Computed values

r2SCAN predicts that LuTaO4 (I41/a) has an electrons per atom (filled shells, Lu 5d) of 1.1, a band centre from the valence band top (filled shells, Lu 5d) of -3.12 eV, an electrons per atom (filled shells, Lu 4f) of 14, a band centre from the valence band top (filled shells, Lu 4f) of -1.57 eV, an electrons per atom (filled shells, Ta 5d) of 2.4 and a band centre from the valence band top (filled shells, Ta 5d) of -3.53 eV. r2SCAN gives Ag6PuF12 (R-3) a magnetisation of 0.078 T and a spin polarisation at Fermi level of 100 %. HSE06 gives cubic MnSrRb2F6 (#225) a calculated band gap of 4.64 eV. r2SCAN gives monoclinic RuMgBi2O6 (#14) a Neel temperature of 41 K, a mean field temperature of 58 K, a Curie Weiss temperature of -32 K, a magnon bandwidth of 23 meV, a fastest magnon speed of 8.6 km/s and a slowest magnon speed of 3.7 km/s. r2SCAN predicts that T2 phase W5SiB2 has a field gradient Vzz (Si) of 1.91 ×10²¹ V/m², a field gradient's asymmetry (Si) of 0.00, a field gradient Vzz (B) of 0.57 ×10²¹ V/m², a field gradient's asymmetry (B) of 0.31, a quadrupole coupling size (B) of 0.564 MHz and a highest NQR line (B) of 0.287 MHz. r2SCAN+rVV10 gives LiSrSeI (R-3m) a volume of 30.7 Å³/atom. r2SCAN predicts that cubic RhAgF6 (#225) has a calculated least direct gap of 0.07 eV. r2SCAN predicts that tetragonal IrZr10Sb5 (#97) has a states at Fermi level with spin-orbit coupling of 0.70 per eV per atom. r2SCAN+rVV10 predicts that monoclinic La4Sb2AsTe (#10) has a formation energy of -1.70 eV/atom. r2SCAN gives cubic Ga2Ni6Dy3 (#229) an interband ε2 (3 eV) of 11 and an interband ε2 (5 eV) of 6.9. r2SCAN predicts that rhombohedral Mn3CrNb2 (#166) has a plasma frequency of 3.24 eV, a rms Fermi velocity of 2.58 ×10⁵ m/s, a resistivity times mean free path of 13.7 ×10⁻¹⁶ Ω m², a lowest plasma frequency of 3.04 eV, a highest plasma frequency of 3.61 eV and a resistivity times mean free path along best axis of 11.6 ×10⁻¹⁶ Ω m². r2SCAN gives In2NpSbO8 (Cmmm) an electron mass (along a) of 1.6 m_e, an electron mass (along b) of 1.8 m_e and an electron mass (along c) of 4.5 m_e. r2SCAN predicts that tetragonal Pt7VGe2 (#139) has a nearest neighbours (Pt–Ge) of 2.53 Å, a nearest neighbours (Pt–Pt) of 2.77 Å and a nearest neighbours (V–Pt) of 2.77 Å. r2SCAN predicts that monoclinic SnCuPd4 (#12) has a states at the Fermi level per eV per atom of its element (Pd 4d) of 0.31, a states at the Fermi level per eV per atom of its element (Cu 3d) of 0.16, a states at the Fermi level per eV per atom of its element (Sn 5s) of 0.11 and a states at the Fermi level per eV per atom of its element (Sn 5p) of 0.37. r2SCAN+rVV10 gives rhombohedral Bi2ScCa (#166) a permittivity at 633 nm (ε1) of 2.5 and a permittivity at 633 nm (ε2) of 11. r2SCAN gives monoclinic NaPuO5P (#15) a sizes of spin moments (with spin-orbit coupling, Pu) of 3.31 μB and a net spin moment (with spin-orbit coupling) of 3.85 μB per formula unit. r2SCAN predicts that rhombohedral Mn2Hf (#166) has an absorption of a small sphere in water (400 to 700 nm) of 13 μm²/μm³ and an absorption of a small sphere in water (700 to 1350 nm) of 4.6 μm²/μm³. r2SCAN shifted to the HSE06 gap gives LiMoS2 (P-1) a calculated onset above band gap of 0.05 eV and an onset of direct absorption at 10 per μm of 1.95 eV. r2SCAN+U gives monoclinic VSr2BaF8 (#10) an elastic constant (C11) of 96.7 GPa, an elastic constant (C12) of 49.3 GPa, an elastic constant (C13) of 48.6 GPa, an elastic constant (C22) of 121 GPa, an elastic constant (C23) of 50.8 GPa and an elastic constant (C33) of 120 GPa. r2SCAN+rVV10 predicts that trigonal SnPbTlBr6 (#163) has a field gradient Vzz (Br) of 21.9 ×10²¹ V/m², a field gradient's asymmetry (Br) of 0.91, a quadrupole coupling size (Br) of 164 MHz and a highest NQR line (Br) of 92.4 MHz. r2SCAN gives monoclinic InCoY4 (#15) a calculated band gap of 0.00 eV. r2SCAN+rVV10 gives monoclinic SnSr2AsP (#11) a field gradient Vzz (Sn) of -13.7 ×10²¹ V/m², a field gradient's asymmetry (Sn) of 0.11, a field gradient Vzz (As) of -20.7 ×10²¹ V/m², a field gradient's asymmetry (As) of 0.53, a quadrupole coupling size (As) of 155 MHz and a highest NQR line (As) of 81.3 MHz. r2SCAN predicts that Ca2Ag3Al (P63/mmc) has a plasma frequency of 3.63 eV, a rms Fermi velocity of 5.07 ×10⁵ m/s, a resistivity times mean free path of 22.1 ×10⁻¹⁶ Ω m², a lowest plasma frequency of 3.23 eV, a highest plasma frequency of 4.33 eV and a resistivity times mean free path along best axis of 16.4 ×10⁻¹⁶ Ω m². r2SCAN+rVV10 predicts that Cs4Ge3Br10 (I4/mmm) has an electron density of states mass of 0.75 m_e, an effective density of conduction states at 300 K of 1.6e+19 per cm³, a distance to the next conduction band of 0.00 eV, a hole mass of 0.14 m_e, a hole density of states mass of 0.33 m_e and an effective density of valence states at 300 K of 4.7e+18 per cm³. r2SCAN+rVV10 predicts that orthorhombic SnZnSbP (#24) has a shear modulus of 32.8 GPa, a Young's modulus of 83.4 GPa, a Poisson ratio of 0.27, a density of 5.29 g/cm³, a hydrostatic bulk modulus of 60.5 GPa and a universal anisotropy index of 0.53. r2SCAN gives monoclinic ordered ScPtGa1.5Al0.5 (#8) a states at the Fermi level per eV per atom of its element (Sc 3d) of 0.66, a states at the Fermi level per eV per atom of its element (Pt 5d) of 0.16, a states at the Fermi level per eV per atom of its element (Ga 4s) of 0.020, a states at the Fermi level per eV per atom of its element (Ga 4p) of 0.23 and a states at the Fermi level per eV per atom of its element (Al 3p) of 0.22. r2SCAN gives tetragonal SnIn3Au4Sr2 (#115) a plasma frequency of 4.72 eV, a rms Fermi velocity of 7.32 ×10⁵ m/s, a resistivity times mean free path of 16.8 ×10⁻¹⁶ Ω m², a lowest plasma frequency of 2.71 eV, a highest plasma frequency of 5.45 eV and a resistivity times mean free path along best axis of 12.5 ×10⁻¹⁶ Ω m². r2SCAN predicts that monoclinic In5Pd2Y4 (#10) has an absorption of a small sphere in water (400 to 700 nm) of 20 μm²/μm³ and an absorption of a small sphere in water (700 to 1350 nm) of 5.5 μm²/μm³. r2SCAN+rVV10 predicts that monoclinic ordered SrSn0.5Ge0.5Se2 (#10) has a hole mass (at 9° from [101]) of 0.51 m_e, a hole mass (along b) of 0.71 m_e and a hole mass (at 9° from [10−1]) of 1.0 m_e. r2SCAN+rVV10 predicts that orthorhombic BiIn2Te (#63) has a unscreened plasma energy of free electrons of 3.75 eV, a least unscreened plasma energy over polarisations of 2.62 eV, a lowest plasmon of 13.26 eV, a sunlight absorbed by an opaque piece of 44 %, a daylight through a 10 nm film of 18 % and a width of hyperbolic range of 0.00 eV. r2SCAN gives hexagonal Zn6Zr2Hf (#191) a plasma frequency of 4.31 eV, a rms Fermi velocity of 4.25 ×10⁵ m/s, a resistivity times mean free path of 11.9 ×10⁻¹⁶ Ω m², a lowest plasma frequency of 4.20 eV, a highest plasma frequency of 4.52 eV and a resistivity times mean free path along best axis of 10.4 ×10⁻¹⁶ Ω m². r2SCAN+U gives tetragonal VInMgO4 (#76) a gap slope with pressure of -7.4 meV/GPa, a calculated gap slope with log volume of 1.18 eV, a calculated least direct gap slope with log volume of 1.02 eV, a log moment slope with log volume of 0.10 and a hydrostatic bulk modulus of 160 GPa.